DFT results

Task: estimate the hybrid DFT (HSE06) result for substitutional scandium on the tin site in α-stannous oxide.
Answer: nearest-neighbour Sc–O distance, charge state +1 2.03 angstrom and off-centre displacement of the Sc atom at charge +1 0.31 angstrom

Q: What does DD-RSH-CAM give for substitutional scandium on the cerium site in ceria (cerium dioxide) (Fm-3m, No. 225)?
A: The nearest-neighbour Sc–O distance, charge state +2 is 2.04 angstrom, the off-centre displacement of the Sc atom at charge +2 is 0.42 angstrom, the nearest-neighbour Sc–O distance, charge state +1 is 2.09 angstrom, the off-centre displacement of the Sc atom at charge +1 is 0.37 angstrom, the nearest-neighbour Sc–O distance, charge state -1 is 2.30 angstrom and the off-centre displacement of the Sc atom at charge -1 is 0.02 angstrom.